Computed values

When the gas-phase dissociative ionization e⁻ + SeH(NMe2) → SeH + NMe2⁺ (rearranged) + 2 e⁻ is calculated with ωB97M-V//ωB97X-D3(BJ) (remark: not checked against measurements), the thermodynamic threshold energy at 0 K is 7.73 eV.

When the gas-phase dissociative electron attachment e⁻ + Mo(acac)3 → Mo(acac)2 + acac⁻ (acac: acetylacetonato) is calculated with r²SCAN-D4//ωB97X-D3(BJ) (remark: not checked against measurements), the thermodynamic threshold energy at 0 K is 1.41 eV.

We ran B2GP-PLYP-D3(BJ)//ωB97X-D3(BJ) on the gas-phase dissociative ionization e⁻ + B(NH2)(NHtBu)2 → B(NH2)(NHtBu)⁺ + NHtBu + 2 e⁻ (remark: not checked against measurements) and found that its thermodynamic threshold energy at 0 K is 10.12 eV.

When the gas-phase dissociative ionization e⁻ + MnCp(CO)(N2) → MnCp(CO)⁺ + N2 + 2 e⁻ is calculated with B2GP-PLYP-D3(BJ)//ωB97X-D3(BJ) (remark: not checked against measurements; a ground state's spin is unsure; spin-contaminated), the thermodynamic threshold energy at 0 K is 6.26 eV.

We ran ωB97M-V//ωB97X-D3(BJ) on the gas-phase ion-pair formation e⁻ + Mg(SiMe3)2 → Mg(SiMe3)⁺ + SiMe3⁻ + e⁻ (remark: not checked against measurements) and found that its thermodynamic threshold energy at 0 K is 7.08 eV.

We ran ωB97M-V//ωB97X-D3(BJ) on the gas-phase dissociative ionization e⁻ + ScCp2(SiH3) → ScCp2⁺ + SiH3 + 2 e⁻ (remark: not checked against measurements) and found that its thermodynamic threshold energy at 0 K is 7.65 eV.

We ran r²SCAN-D4//ωB97X-D3(BJ) on the gas-phase dissociative ionization e⁻ + V(tBu)Cl3 → V(tBu)Cl2 + Cl⁺ + 2 e⁻ (remark: not checked against measurements) and found that its thermodynamic threshold energy at 0 K is 16.80 eV.

We ran PBE0-D3(BJ)//ωB97X-D3(BJ) on the gas-phase dissociative electron attachment e⁻ + P(OH)(OiPr)2 → P(OiPr)2⁻ + OH (remark: not checked against measurements) and found that its thermodynamic threshold energy at 0 K is 3.79 eV.